Computed values

We ran GFN1-xTB (tight binding) on ramsdellite titanium dioxide (ε_[001] = +2.4%, uniaxial) and found that its E_strain is 1.763 meV per atom and its σ_uniaxial (tensile > 0) is 2.385 GPa.
When tetragonal MnWTi in I4mm, #107 (+2% biaxial strain parallel to (110)) is calculated with SevenNet-0 (machine-learned potential), the E_strain is 7.232 meV per atom and the mean in-plane stress σ∥ (positive = tensile) is 3.598 GPa.
We ran SevenNet-l3i5 (machine-learned potential) on Nb2Pd4InGa in Pmmm (+6.75% shear strain between [001] and [100]) and found that its E_strain is 9.235 meV per atom and its σ_shear is 2.629 GPa.
We ran MEAM (force field) on Pt7Ni5 in Pmm2 (-2% biaxial strain in the (010) plane) and found that its E_strain is 9.260 meV per atom and its mean in-plane stress σ∥ (positive = tensile) is -5.452 GPa.